Calculated properties

## rhombohedral BiAlO3 (R3c)
DFT (r2SCAN) results
r2SCAN gap without the coupling: 3.45 eV

## Be$_{2}$I$_{3}$Cl (Cm)
DFT (r2SCAN) results
r2SCAN gap without the coupling: 4.67 eV

## ScIn$_{2}$NpO$_{8}$ (Cmmm)
DFT (r2SCAN) results
r2SCAN gap without the coupling: 0.67 eV

## C$_{14}$H$_{18}$Cl$_{2}$N$_{2}$O$_{2}$ (P$\bar{1}$)
DFT (r2SCAN) results
r2SCAN gap without the coupling: 3.54 eV

## C$_{8}$H$_{12}$FeK$_{2}$N$_{12}$ (R$\bar{3}$)
DFT (r2SCAN) results
r2SCAN gap without the coupling: 4.54 eV

## Cs$_{3}$RbTl$_{2}$Br$_{6}$ (C2/m)
DFT (r2SCAN) results
r2SCAN gap without the coupling: 4.02 eV

## Zr4O5N2 (P1)
DFT (r2SCAN) results
r2SCAN gap without the coupling: 2.90 eV

## KTlGa$_{2}$Br$_{8}$ (R$\bar{3}$)
DFT (r2SCAN) results
r2SCAN gap without the coupling: 4.20 eV

## CuAsS$_{2}$ (Pna2$_{1}$)
DFT (r2SCAN) results
r2SCAN gap without the coupling: 0.48 eV

## C$_{12}$H$_{30}$N$_{2}$O$_{7}$ (R3)
DFT (r2SCAN) results
r2SCAN gap without the coupling: 5.54 eV

## AgAuGa$_{2}$S$_{4}$ (I$\bar{4}$)
DFT (r2SCAN) results
r2SCAN gap without the coupling: 0.93 eV

## Rb$_{2}$ZrCl$_{8}$ (C2/m)
DFT (r2SCAN) results
r2SCAN gap without the coupling: 3.07 eV

## Rb$_{2}$CeSb$_{2}$O$_{6}$ (C2/m)
DFT (r2SCAN) results
r2SCAN gap without the coupling: 1.96 eV

## Ba$_{3}$Sc$_{4}$O$_{9}$ (R$\bar{3}$m)
DFT (r2SCAN) results
r2SCAN gap without the coupling: 3.97 eV

## Rb$_{2}$UO$_{2}$Se$_{2}$ (C2/m)
DFT (r2SCAN) results
r2SCAN gap without the coupling: 1.41 eV

## CdZnSn$_{2}$As$_{4}$ (I$\bar{4}$)
DFT (r2SCAN) results
r2SCAN gap without the coupling: 0.17 eV

## CH5N3 (P212121)
DFT (r2SCAN) results
r2SCAN gap without the coupling: 4.96 eV

## Li$_{2}$SnBr$_{6}$ (R$\bar{3}$)
DFT (r2SCAN) results
r2SCAN gap without the coupling: 2.51 eV

## SrMgSbF (P4/nmm)
DFT (r2SCAN) results
r2SCAN gap without the coupling: 1.54 eV

## Cs$_{4}$V$_{2}$O$_{3}$S$_{4}$ (Pnma)
DFT (r2SCAN) results
r2SCAN gap without the coupling: 2.03 eV

## C$_{24}$H$_{27}$N$_{3}$O$_{8}$SZn (P1)
DFT (r2SCAN) results
r2SCAN gap without the coupling: 2.73 eV

## beta-AgIO$_{3}$
DFT (r2SCAN) results
r2SCAN gap without the coupling: 2.71 eV
measured: AgIO3 (Pca21): band gap 3.4 eV (approximate value)

## PbCuScS$_{3}$ (Cmcm)
DFT (r2SCAN) results
r2SCAN gap without the coupling: 1.36 eV

## BiAlTe$_{3}$ (P2$_{1}$/m)
DFT (r2SCAN) results
r2SCAN gap without the coupling: 0.43 eV

## RbBi$_{3}$O$_{4}$Br$_{2}$ (Amm2)
DFT (r2SCAN) results
r2SCAN gap without the coupling: 2.76 eV

## La6TeO12 (R-3)
DFT (r2SCAN) results
r2SCAN gap without the coupling: 3.57 eV

## K$_{2}$TlNpO$_{5}$ (Immm)
DFT (r2SCAN) results
r2SCAN gap without the coupling: 1.17 eV

## (C4H10O2N)Cl·H2O (P1)
DFT (r2SCAN) results
r2SCAN gap without the coupling: 5.48 eV

## forsterite (Mg$_{2}$SiO$_{4}$) (Pnma)
DFT (r2SCAN) results
r2SCAN gap without the coupling: 5.66 eV
measured: band gap 8.8 eV (forsterite, olivine, approximate)

## Na$_{2}$In$_{3}$GaBr$_{6}$ (C2/m)
DFT (r2SCAN) results
r2SCAN gap without the coupling: 1.79 eV

## Li$_{2}$NH (Pnma)
DFT (r2SCAN) results
r2SCAN gap without the coupling: 3.00 eV

## ThBrCl3 (Cmcm)
DFT (r2SCAN) results
r2SCAN gap without the coupling: 3.54 eV